When an O vacancy with added NH near the interface of amorphous Al2O3 on amorphous InGaZn4O7 (0.2 Å into the amorphous Al2O3 from interface 1) is calculated with HISS (remark: one site in one model; shallow levels aren't counted; the passivant doesn't stay bonded at the defect), the stable charge with the Fermi level at the VBM of amorphous InGaZn4O7 is 2 e and the stable charge with the Fermi level at the CBM of amorphous InGaZn4O7 is 0.00 e.